[ωB97X-D3(BJ)] gaseous InS, name: indium monosulfide: d(In–S) = 2.263 Å